First-principles data

Within DFT (PBE), the point defect Mg_Zn in rock-salt zinc(II) oxide [Fm-3m, #225] (1-in-16 replacement) is found to have a substitution energy of -2.91 eV. Al substituting for Ti (site 2 of 2) in TiSiO4 [P2] (1 in 6) was studied in DFT (r2SCAN) (remark: doubtful: it includes the strain energy of another functional's geometry), where its substitution energy equals 3.27 eV. Within DFT (r2SCAN), P substituting for Se (site 1 of 2) in α-AuSe [C2/m] (1 in 12) (remark: doubtful: it includes the strain energy of another functional's geometry) is found to have a substitution energy of 0.84 eV. Within DFT (PBEsol), the point defect Li_Au in Ti6IrAu [Pm-3, #200] (1-in-4 replacement) is found to have a substitution energy of 3.15 eV.